DFT results

CsErTe3Zn (Cmcm, orthorhombic), after r2SCAN+rVV10 structural relaxation by G0W0 and the Wannier-Mott model, for the lowest exciton, which may be dark or indirect (remark: with the binding by the Wannier–Mott model; 4f levels left out) => calculated opt. band gap 2.66 eV [experiment: band gap 2.12 eV (orthorhombic, approximate)]